DFT results

r²SCAN run on LaNi2Ir3 (P6/mmm, #191) finished: elastic constant (C11) = 327 GPa, elastic constant (C12) = 174 GPa, elastic constant (C13) = 141 GPa, elastic constant (C33) = 364 GPa, elastic constant (C44) = 97.0 GPa
r²SCAN run on scandium digermanide (ScGe2) (Cmcm, #63) finished: mean Bader charge (Sc) = 1.51 e, mean Bader charge (Ge) = -0.75 e
r²SCAN run on Ca3Cu2Ga4 (C2/m, #12) finished: mean Bader basin volume (Ca) = 13.9 Å³, mean Bader basin volume (Cu) = 21.8 Å³, mean Bader basin volume (Ga) = 24.6 Å³
r²SCAN run on BaCa2Ag (Cmcm, #63) finished: magnetisation = 0.021 T, spin polarisation at Fermi level = 5 %
r²SCAN run on calcium pyrotantalate (Ca2Ta2O7) (C2/m, #12) finished: elastic constant (C46) = 12.0 GPa
r²SCAN run on CaCu2Al2 (P4/nmm, #129) finished: width of hyperbolic range = 0.00 eV, mean interband ε2 from 800 to 2500 nm = 34
r²SCAN run on Gd2ThP3 (Immm, #71) finished: states at the Fermi level per eV per atom of its element (Gd 5d) = 0.36, states at the Fermi level per eV per atom of its element (Gd 4f) = 0.039, states at the Fermi level per eV per atom of its element (Th 6d) = 0.40, states at the Fermi level per eV per atom of its element (Th 5f) = 0.17, states at the Fermi level per eV per atom of its element (P 3p) = 0.072
r²SCAN run on Mg3CuAl3Si2 (P-62m, #189) finished: wavelength (dip in reflectance) = 560 nm, reflectance (dip in reflectance) = 57 %
r²SCAN run on YRh4Ga6 (P-6m2) finished: electrons per atom (filled shells, Ga 4p) = 2.0, band centre from the Fermi level (filled shells, Ga 4p) = -3.79 eV
r²SCAN run on Li4ZrS4 (C2/m, #12) finished: formation energy = -1.62 eV/atom
r²SCAN+rVV10 run on NiCrSe2 (P2_1/c, #14) finished: formation energy = -0.46 eV/atom
r²SCAN run on Y2CoNiAl4 (Amm2, #38) finished: mean Bader charge (Y) = 1.59 e, mean Bader charge (Co) = -3.38 e, mean Bader charge (Ni) = -3.12 e, mean Bader charge (Al) = 0.83 e
r²SCAN run on nabimusaite (KCa12Si4O18(SO4)2F) finished: mean Bader charge (K) = 0.91 e, mean Bader charge (Ca) = 1.61 e, mean Bader charge (Si) = 3.30 e, mean Bader charge (S) = 4.06 e, mean Bader charge (O) = -1.56 e, mean Bader charge (F) = -0.85 e
r²SCAN run on ZrTiSi4 (Amm2, #38) finished: quadrupole coupling size (Ti) = 5.54 MHz, highest NQR line (Ti) = 1.16 MHz
r²SCAN+rVV10 run on C6H6NBr (P2_1/m, #11) finished: mean Bader charge (C) = 0.18 e, mean Bader charge (H) = 0.06 e, mean Bader charge (N) = -1.32 e, mean Bader charge (Br) = -0.12 e
r²SCAN run on PdAu6In (Amm2, #38) finished: mean Bader basin volume (Pd) = 16.3 Å³, mean Bader basin volume (Au) = 18.2 Å³, mean Bader basin volume (In) = 15.0 Å³
r²SCAN shifted to the HSE06 gap run on Cu2PdO4 (P-1, #2) finished: refractive index at 589 nm (at 27° from c) = 3.41, refractive index at 589 nm (at 44° from a) = 5.08, refractive index at 589 nm (at 45° from b) = 5.65
r²SCAN run on K2Tl2CdF6 (C2/m, #12) finished: mean Bader charge (K) = 0.88 e, mean Bader charge (Tl) = 0.84 e, mean Bader charge (Cd) = 1.46 e, mean Bader charge (F) = -0.82 e
r²SCAN+rVV10 run on K2PbCdI6 (R3, #146) finished: calculated band gap = 2.12 eV
r²SCAN run on ScZrAuIn (P4mm) finished: absorption of a small sphere in water (400 to 700 nm) = 17 μm²/μm³, absorption of a small sphere in water (700 to 1350 nm) = 6.9 μm²/μm³
r²SCAN+rVV10 run on Cs3Br2Cl (Immm, #71) finished: formation energy = -2.11 eV/atom
r²SCAN run on BaZnGa2Ge (Imm2) finished: shear modulus = 36.6 GPa, Young's modulus = 90.2 GPa, Poisson ratio = 0.23, density = 6.25 g/cm³, hydrostatic bulk modulus = 55.9 GPa, universal anisotropy index = 0.15
r²SCAN run on Rh5Si2B (Pbam, #55) finished: mean Bader basin volume (Rh) = 14.8 Å³, mean Bader basin volume (Si) = 9.6 Å³, mean Bader basin volume (B) = 6.8 Å³
r²SCAN run on KCu2H3P2O8F2 (C2/m, #12) finished: formation energy = -1.83 eV/atom